DFT results

According to DD-r2SCAN, Na on Hf's site in monoclinic HfO2 (P21/c) (net spin 3 μB at charge +2 and 2 μB at charge +1) (remark: the spin is unsure; the same atoms are lower as another defect; such values missed their lab check) has an effective vibrational energy ħΩ of the charge +2 state along the +2/+1 configuration coordinate of 26 meV, a reorganization energy in charge state +1, from the optimized geometry of charge state +2 of 1.48 eV, a S_HR in charge state +1, from the geometry of charge state +2 of 44, an effective vibrational energy ħΩ of the charge +1 state along the +2/+1 configuration coordinate of 30 meV and a full width at half maximum of the emission band at 0 K for electron capture at charge +2 of 0.58 eV.
At the DFT (r2SCAN) level, a Cu interstitial (Cuᵢ) in alpha-quartz SiO₂ (P3₂21, trigonal) (net spin 1 μB at charge +2 and 0 μB at charge +1, in a metastable form at charge +1) (remark: such values missed their lab check) shows an effective vibrational energy ħΩ of the charge +2 state along the +2/+1 configuration coordinate of 24 meV, a reorganization energy in charge state +1, from the optimized geometry of charge state +2 of 1.21 eV, a S_HR in charge state +1, from the geometry of charge state +2 of 43, an effective vibrational energy ħΩ of the charge +1 state along the +2/+1 configuration coordinate of 22 meV and a full width at half maximum of the emission band at 0 K for electron capture at charge +2 of 0.58 eV.